Computed values

* RbLi2YCl6 (R-3): DFT-r2SCAN cell volume per atom 29 Å3/atom
* La6BiSe5 (C2/m), Te atom occupying a Se lattice site (TeSe) (site 1 of 3), 1 out of 15: DFT-HSE06 (remark: doubtful: it includes the strain energy of another functional's geometry) ΔE_sub 1.0 eV
* CaLa2Zn(001) surface (Immm), d_slab = 18.4 Å: DFT-PBEsol DOS within ~0.2 eV of EF 1.353 states/eV per atom
* Cu3PtCo4O8 (R-3m): DFT-r2SCAN (remark: doubtful) DOS within ~0.4 eV of EF 0.214 states/eV per atom